Calculated properties

r²SCAN-D4//ωB97X-D3(BJ) gives the gas-phase dissociative electron attachment e⁻ + ScH(NEtMe)2 → Sc(NEtMe)2⁻ + H (remark: not checked against measurements) a 0 K thermochemical limit for the reaction of 2.55 eV.
r²SCAN-D4//ωB97X-D3(BJ) gives the gas-phase reaction between RuCl2(CO)3 and CH3 yielding RuCl(CO)3 and CH3Cl by abstraction (remark: the same calculation in ωB97M-V missed its lab check on transition metals' reaction enthalpies) a ΔrH(298 K) of -21.6 kJ/mol.
HSE06 on r²SCAN geometries gives an In atom (bonded to 6 O; 3.56 Å from the defect) at an O vacancy holding one H (charge -1; as H on metal; the missing O was bonded to 1 In, 1 Ga and 2 Zn; nearest metals Zn at 1.6 Å, Ga at 1.7 Å, Zn at 2.0 Å, In at 2.6 Å and Zn at 3.2 Å) in non-crystalline In–Ga–Zn oxide with [In]:[Ga]:[Zn] = 4:2:3 (remark: such values missed their lab check, which had only other elements; a learned potential made the glass; it may ionize in a larger cell; metals trap two of the electrons, and in HSE06 such forms are almost never as stable as charge +1) a C_Q(¹¹⁵In) of -142 MHz.
transition-state theory on HSE06-D3(BJ)//r²SCAN+rVV10 predicts that the reaction GaCl3(g) → GaCl2* + Cl* (dissociative adsorption) at the two atoms of one dimer (bare As and bare As) on bare InAs(001)-β2(2×4) (one of the top dimers, in-plane cell area 2.96 nm²) (remark: r2SCAN+rVV10 missed its lab check on barriers; a lower path may exist) has a log rate (base 10, s⁻¹ per free site) with the gas at 1 Torr as the initial state, at 550 °C of 0.5, a log rate (base 10, s⁻¹ per free site) with the gas at 1 Torr as the initial state, at 700 °C of 0.7, a log10(k/s⁻¹) from the adsorbed state at 400 °C of -2.2, a log10(k/s⁻¹) from the adsorbed state at 550 °C of 0.6 and a log10(k/s⁻¹) from the adsorbed state at 700 °C of 2.6.
r²SCAN ΔSCF on r²SCAN+rVV10 geometries gives a Hf atom (bonded to 4 I, and to N of the surface) of intact adsorbed HfI4 on clean, distorted cubic TaN(100) surface (0.65 nm⁻² coverage) (remark: not checked against measurements; the thin slab distorts; the surface is metastable, as it has a lower form; the slab is probably too thin, so it may be 0.4 eV off; less sure for a transition metal in a compound) a work-function-corrected Hf 4f7/2 binding energy shift vs. Hf with 4 bonded I neighbours in HfI4 vapour (Φ of the adsorbate-free surface added) of -4.59 eV, a hafnium 4f7/2 chemical shift (initial-state part, relative to hafnium bonded to 4 I in HfI4 vapour, after adding the work function of the surface without adsorbates) of -2.01 eV and a final-state (FS) term of the Hf 4f7/2 CLS (ref. Hf bound to 4 I in HfI4 gas, adsorbate-free surface WF added) of -2.58 eV.
r²SCAN on r²SCAN+rVV10 geometries gives a C atom (in C7H10NZr; bonded to H, 2 C and Zr; one of 5 alike) of the adsorbed product of the step O-Zr(C5H5)(NMe2)2* → O-Zr(C5H5)(NMeCH2)* + HNMe2 (earlier: ZrCp(NMe2)3 binds at O-H and loses NMe2 as HNMe2) on hydroxylated monoclinic ZrO2(-111), with 4.5 bridging OH per nm² (coverage 0.75 per nm²) (remark: the product may have lower forms) a ground-state q_Bader(C) of -0.13 e, a net Bader charge of the core-ionized carbon atom, core-hole charge included of -1.28 e, a number of electrons gained by the adsorbate on core-hole formation from Bader analysis, which overestimates the charge transfer of 0.18 and an initial-state C 1s CLS range over like atoms (max − min) of 0.11 eV.
LAK on r²SCAN geometries predicts that an O atom (bonded to 4 In at 2.09 to 2.35 Å) (the lower in coupling of 2 such) in amorphous In-Zn oxide (In:Zn = 2:1) (defect-free, quenched sample 7) (remark: such values missed their lab check; a learned potential made the glass) has a C_Q(¹⁷O) of -2.25 MHz.
PBE0-D3(BJ)/SMD//B3LYP-D4 predicts that H3PO4-assisted hydrolysis of the Ge–Ge bond in the germanium cluster model Ge(GeH3)2(OH)-GeH3 in aqueous solution (explicit solvation by 3 extra waters, 1 molar etchant, direct channel, not via an adduct) (remark: this method missed its lab check; in ωB97M-V/SMD it lies below a neighboring minimum, so is no barrier from that side) has a G_rel of the 2nd TS (3 H transfers, T = 25 °C, zero at isolated reactants) of 131.8 kJ/mol.
PBEsol ΔSCF on r²SCAN+rVV10 geometries predicts that an O atom (in CH3O; bonded to C, and to Ti of the surface) of the adsorbed product of the step MeOH → OMe* + H* (MeOH dissociates at a bond to H) on TiN(100) (clean surface) (0.86 nm⁻² coverage) (remark: not checked against measurements; the program warned about the relaxation's electronic state; the product may have lower forms) has a core-level O 1s binding-energy shift (relative to O bonded to H and C in gaseous MeOH, after adding the adsorbate-free surface's work function) of -5.05 eV.
r²SCAN with HSE06 band edges gives Ni on Nb's site in B-Nb2O5 (C2/c) (remark: less sure for a partly filled d or f shell; a charge may not be stable; the host's gap is unsure; this method missed its lab check) an E(2+/+) - E_VBM of 1.28 eV, an E_CBM - E(2+/+) of 2.78 eV, an E(+/0) - E_VBM of 1.39 eV, a donor ionization energy (+/0) of 2.67 eV, an acceptor ionization energy (0/-) of 1.40 eV and an E_CBM - E(0/-) of 2.66 eV.
r²SCAN on HSE06 geometries predicts that a silicon–hydrogen defect pair (Si_Ga–H_i) in gallium monoarsenide (charge +1, spin 1/2, about C3v symmetry, nucleus: As with 4 Ga at 2.44 to 2.45 Å, 8.5 Å from the atom with the most spin, mean of 3 alike) (remark: this charge is never the stable one; the isotropic part lacks core polarization; in a test radical the isotropic part was over 25% off the all-electron value) has a ⁷⁵As isotropic hfcc of 17.3 MHz and a b(⁷⁵As) (anisotropic hf term, A∥ = a + 2b) of 2.59 MHz.
r²SCAN gives B/Y co-substituted AlN in the layered hexagonal phase, kept flat, with cation-site fractions of 8.33% and 8.33%, respectively (fully relaxed, single Al40B4Y4N48 SQS) (remark: not checked against measurements) a lattice parameter a of 3.309 Å and a c-axis length of 4.310 Å.
r²SCAN predicts that substitutional osmium on the tantalum site (OsTa) in tantalum(IV) carbide (Fm-3m) has a Bader charge on Os of 0.76 e, a magnetic moment on the Os atom of 0 μ_B, a trace of the relaxation volume tensor of -1.4 Å^3 and a minimum Os-C distance of 2.18 Å.
HSE06 on r²SCAN geometries predicts that a Ga atom (bonded to 4 O; 3.29 Å from the defect) at interstitial H (charge +1; as a hydroxyl; nearest metals Ga at 2.3 Å, Ga at 2.6 Å, In at 2.7 Å, Zn at 3.0 Å and Ga at 3.2 Å) in non-crystalline In–Ga–Zn oxide with [In]:[Ga]:[Zn] = 1:4:1 (remark: such values missed their lab check; a learned potential made the glass) has a ⁷¹Ga C_Q of -13.0 MHz.
DLPNO-CCSD(T)/CBS//B3LYP-D4 plus ωB97M-V/SMD solvation gives the cleavage of the Si–N bond by HF in water for the SiF3-NHBH2 cluster model of SiBN (3 additional explicit water molecules, 1 M etchant, associative mechanism) (remark: this method missed its lab check) a free energy of the pre-reaction complex with respect to the isolated reactants at 25 °C of 29.0 kJ/mol, a first transition-state Gibbs energy referenced to infinitely separated reactants (silicon–fluorine bond formation and 2 hydrogen transfers, 25 °C) of 39.1 kJ/mol, a Gibbs free energy at 25 °C of adduct intermediate Int1 referenced to the infinitely separated reactants of 13.1 kJ/mol, a G_rel of the 2nd TS (2 H transfers, T = 25 °C, zero at isolated reactants) of 48.7 kJ/mol, a Gibbs free energy change from the separated reactants to the second intermediate, an adduct, at 25 °C of 17.8 kJ/mol and a Gibbs free energy of the product complex relative to the separated reactants at 25 °C of -30.1 kJ/mol.
rev-vdW-DF2 predicts that Ta_S point defect in suspended monolayer 2H-MoS2 (remark: a lower bound, as the guest's own compounds aren't counted; not checked against measurements) has a ΔEf, neutral charge state, Mo-rich, Ta supplied by bcc Ta of 3.53 eV and a ΔEf, neutral charge state, S-rich, Ta supplied by bcc Ta of 4.87 eV.
GGA-PBEsol predicts that a kink in the A-type step on the (111) surface of platinum (Fm-3m) (no reconstruction, (9 7 13) vicinal surface with 9.3 Å wide terraces and a kink-kink distance of 6.9 Å, average for 9-fold coordinated Pt atoms (neighbors within 3.32 Å)) has a displacement u⊥ from the bulk lattice site (normal to the vicinal plane, positive outwards) of 0.01 Å, a mean signed deviation of bond lengths from their bulk values of -0.7 % and a centre of the occupied d band (εd − EF) of -2.82 eV.
PBEsol with a finer k-mesh on r²SCAN+rVV10 geometries predicts that a short-circuited bottom SrRuO3(001) (SrO-terminated) / tetragonal P4mm PbTiO3(001) / top Ir(001) capacitor (TiO2-ended film 17 cation planes thick, cubic perovskite SrRuO3 and fcc Ir in-plane matched to the film, abrupt single-domain, down-polarized state reached by spontaneous switching from up) (remark: the same calculation in HSE06 missed its lab check; carriers spilled into the film in r2SCAN+rVV10, so barriers and fields reflect a pinned band edge, not the interface) has a Schottky barrier for electrons ΦBn (P away from the contact) of 0.40 eV, a Φn (P pointing toward the interface) of -0.19 eV, a hole injection barrier at the electrode from which the polarization points away of 1.25 eV and a hole Schottky barrier height with polarization pointing toward the interface of 1.84 eV.
r²SCAN predicts that a freestanding 2.9 nm thick membrane with (110) surface orientation, made of molybdenum (Im-3m) (13-atomic-layer slab, ordered F adsorption on the top side at a coverage of 7.1 × 10¹⁴ atoms/cm²) has a separation of atomic planes 1 and 2 from the top after relaxation of 2.183 Å, a separation of atomic planes 2 and 3 from the top after relaxation of 2.245 Å and a separation of atomic planes 3 and 4 from the top after relaxation of 2.233 Å.
GGA-PBEsol gives the band of the antisymmetric C-H stretch of CH3 bonded to C (2 modes per cell) at the reacting site before the step O-Ru(EtCp)* + N2H4 → O-Ru(NHNH2)* + EtCpH (earlier: Ru(EtCp)(dmpd) binds at O-H and loses dmpd as Hdmpd; dmpd = 2,4-dimethylpentadienyl) on α-cristobalite SiO2(101) surface with 4.9 single silanol groups per nm² (1.6 nm² supercell) (remark: not checked against measurements; another conformer than in r2SCAN+rVV10; rough, from few k-points) an IR intensity per cell summed over both in-plane directions of 17 km/mol.
LAK ΔSCF on r²SCAN geometries predicts that an added O atom (bonded to 1 Hf at 1.97 Å and 3 Ti at 2.01 to 2.09 Å; 0.9 Å outside the electrode's outer plane) at interstitial O (0.9 Å outside the electrode's outer plane) in a stack of monoclinic HfO2(001) sandwiched between TiN(111) electrodes (remark: atoms' shifts narrowly missed their lab check; one small model of the interface; the shift's zero is unsure by a few tenths of an eV) has a ΔEB(O 1s) with respect to the mean EB 3 to 5.5 Å from the metal in monoclinic HfO2(001) without the defect of -0.26 eV.
r²SCAN-D4/SMD//B3LYP-D4 gives the aqueous cleavage of the Si-O bond of Si(OSiH3)2(O⁻)-OSiH3 (a cluster model of SiO2 in an alkali) by H3PO4 (3 further explicit waters, etchant at 1 mol/L, associative path) (remark: this method missed its lab check; the change with temperature is unreliable) a decadic logarithm of the Eyring–Polanyi rate per bond in s⁻¹ at 80 °C with etchant at 1 mol dm⁻³ of 4.2 and a decadic logarithm of the Eyring–Polanyi rate per bond in s⁻¹ at 160 °C with etchant at 1 mol dm⁻³ of 5.7.
PBEsol ΔSCF on r²SCAN geometries predicts that Zn on Al's site next to a vacancy of N in wurtzite AlN (P63mc) (charge +2, atom: Al with 4 N at 1.82 to 2.22 Å and 1 Al at 2.64 Å, 2.6 Å from the defect) (remark: such values missed their lab check, which had only other elements) has an Al 2p core-electron binding energy shift (ΔCEBE) relative to the pristine lattice of 1.35 eV.
LDA predicts that polar orthorhombic (Pca21) HfO2 with Ca on 3.12% of the cation sites, compensating vacancies on 1.56% of the O sites and uncompensated vacancies on 3.12% of the O sites (stress-free, one quasi-random Hf31CaO61 cell, single domain, axis 1 the long one and 3 along the polarization as counted from fluorite) (remark: not checked against measurements) has a 33 component of the piezoelectric strain tensor d of -3.4 pm/V, a 31 component of the piezoelectric strain tensor d of -0.5 pm/V, a 32 component of the piezoelectric strain tensor d of -1.9 pm/V, a 15 component of the piezoelectric strain tensor d of -1.2 pm/V, a 24 component of the piezoelectric strain tensor d of 7.3 pm/V and an effective thin-film piezoelectric constant d33,f, clamped in plane, along c of -4.29 pm/V.